| formula | symmetry | theory | result |
|---|---|---|---|
| scheelite GdAsO4 | - | r²SCAN, with faces that a learned potential relaxed and DFT didn't | E_f (5 nm NP, from slabs relaxed by MLIP, not DFT) -2.439 eV/atom |
| monoclinic LiH5C3O4 | P2_1/c | DFT-HSE06 | calculated band gap 6.5 eV |